Calculated properties

KIn2GaI4 [P2/m]; PET-OMat-S (machine-learned potential) (remark: without LO-TO splitting); top zone-centre optical mode 111 1/cm
CsNaCd2Sb2 [P-3m1], +3% uniaxial strain along [1-100]; PET-MAD-S 1.6 (machine-learned potential); E_strained − E_unstrained 4.055 meV atom⁻¹; uniaxial tensile stress (negative in compression) 1.247 GPa
CoNi₄La₂Si₃ [P4̄m2]; SevenNet-l3i5 (machine-learned potential); lowest zone-centre optic mode frequency (negative when imaginary) 53.53 1/cm
Zn₃Cd₃Se₅Te [P3m1], +1.6% (0001) biaxial strain, out-of-plane dimension fixed; DFT-PBEsol; E_strained − E_unstrained 4.264 meV atom⁻¹; average in-plane stress (tensile positive) 1.825 GPa
InTi₂Hf₂ [Pmmm]; DFT-r2SCAN; DOS near E_F (about ±0.2 eV) 0.995 states/eV per atom
YPdGeSi [Cmcm]; PET-OMat-S (machine-learned potential); shear modulus (VRH average) 28.83 GPa; polycrystalline Young's modulus (Hill) 78.80 GPa; polycrystalline Poisson's ratio ν (Hill average) 0.367; polycrystalline longitudinal elastic wave velocity v_l 4.591 km s⁻¹; polycrystalline shear wave velocity 2.105 km s⁻¹; θ_D from elastic constants 265.2 K
ScSbSe₃ [P2₁/m]; SevenNet-l3i5+D3(BJ) (machine-learned potential); E_form -0.97 eV atom⁻¹
In₄V₂Sc [I4/mmm], external pressure of 8 GPa; TM; DOS near E_F (about ±0.2 eV) 0.562 states/eV per atom
Fe₂ThSi₂ [I4/mmm], -1.2% uniaxial deformation along [100]; DFT-r2SCAN; lowest zone-centre optic mode frequency (negative when imaginary) 130.4 1/cm
Sn₄C₂TeSe [P6̄m2]; PBEsol+D3(BJ); volume 19.2 Å^3/atom
Mn₂Na₂NiO₆ [R3]; PET-OMat-S+D3(BJ) (machine-learned potential); lowest zone-centre optic mode frequency (negative when imaginary) 125.0 1/cm
HgBa₂S₃ [Pnma]; GW (G0W0 from r²SCAN); calculated band gap 2.48 eV
AlMo3 [Immm]; DFT-r2SCAN; crystallographic density D_x 8.489 g/cm³; mean nearest-neighbour distance 2.656 Å; lattice constant a 3.177 Å; lattice constant b 4.410 Å; cell length c 8.791 Å; average distance from the Mo site to its first coordination shell 2.848 Å [measured: AlMo3 (Pm-3n): density = 8.2 g/cm³]
TiSnS₂Se₂ [P1̄], at the lattice parameters of SnSiS₂Se₂; DFT (LDA); calculated band gap 0.00 eV
SrNiPdSi [P-6m2]; DFT-PBEsol; E_form -0.59 eV atom⁻¹
BaPt3Cu2 [P6/mmm]; DFT-PBEsol; elastic stiffness c33 247.7 GPa; elastic stiffness c44 62.84 GPa; polycrystalline Poisson's ratio ν (Hill average) 0.305; polycrystalline longitudinal elastic wave velocity v_l 4.195 km s⁻¹; polycrystalline shear wave velocity 2.220 km s⁻¹; θ_D from elastic constants 284.1 K
MoCrO₆ [P4/mmm], external pressure of 2.5 GPa; r²SCAN+rVV10; DOS near E_F (about ±0.2 eV) 0.446 states/eV per atom
Cu3Au-type Cu₃Pt, -3% uniaxial deformation along [110]; DFT-PBEsol; volume 12.3 Å^3/atom
SnSi₈C [R3m], external pressure of 3 GPa; DFT-r2SCAN; lattice constant a 3.745 Å; cell length c 46.52 Å; crystallographic density D_x 3.134 g/cm³; mean nearest-neighbour distance 2.227 Å; shortest Si–X distance (X in the first shell) 1.876 Å; longest Si–neighbour distance in the first coordination sphere 2.544 Å
ferroelectric lithium tantalate [R3c]; MACE-MPA-0 (machine-learned potential); bulk elastic modulus 118 GPa [measured: bulk modulus = 125.9 GPa (single crystal, 298 K, constant E, Reuss value from measured single-crystal elastic constants)]
Zr₅Te₄ [I4/m], -3% (001) biaxial strain; revTPSS; DOS near E_F (about ±0.2 eV) 0.572 states/eV per atom
Heusler InFeCo₂ [Fm3̄m]; DFT-HSE06; net magnetization 1.69 μB per atom
LiHTe [Pmc2₁]; LAK; direction-averaged hole mass m_h (harmonic mean) 0.636 m_0
PtCr₂WC [P4/mmm], +1% (001) biaxial strain; SevenNet-l3i5 (machine-learned potential); E_strained − E_unstrained 3.793 meV atom⁻¹; average in-plane stress (tensile positive) 4.762 GPa
PtFe₃Hf₄ [Pmmm]; mBEEF (remark: doubtful: it includes the strain energy of another functional's geometry); E_form -0.54 eV atom⁻¹
CdI2-type SiS2 [P-3m1], +4.5% shear strain between [0001] and [11-20]; PET-OMAD-S+D3(BJ) (machine-learned potential); E_strained − E_unstrained 1.888 meV atom⁻¹; tangential stress 0.661 GPa
ScBN₂ [P3m1]; DFT-PBEsol (remark: without LO-TO splitting); top zone-centre optical mode 1064 1/cm
BiSbO₂Se [Cmmm], -2.25% (001) biaxial strain; DFT-r2SCAN; lattice constant a 5.283 Å; lattice constant b 11.89 Å; cell length c 5.500 Å; crystallographic density D_x 8.495 g/cm³; mean nearest-neighbour distance 2.418 Å; shortest Bi–X distance (X in the first shell) 2.348 Å
In₃NiAg₄ [P2/m], +3% (100) biaxial strain; DFT-r2SCAN; volume 19.1 Å^3/atom
Bi₂Pb₂S₃Po₂ [P3̄m1]; r²SCAN+rVV10; direction-averaged hole mass m_h (harmonic mean) 0.135 m_0
AuAg₂K₃As₂ [C2/m], +2.4% (001) biaxial strain; DFT-r2SCAN; longest As–neighbour distance in the first coordination sphere 2.550 Å; strain perpendicular to the (001) plane -1.725 %
Sb₄MnSe₈ [R3̄m]; DFT-PBEsol; DOS near E_F (about ±0.4 eV) 0.395 states/eV per atom; near-E_F spin polarization 11.60 %; highest spin magnetic moment among all atomic sites 3.685 Bohr magnetons